{"formula": "Ga3Al2P4Sb", "sg": "Imm2", "case": "(001) biaxial strain, ε = +3%", "xc": "HSE06", "volume per atom [Å^3/atom]": 22.7}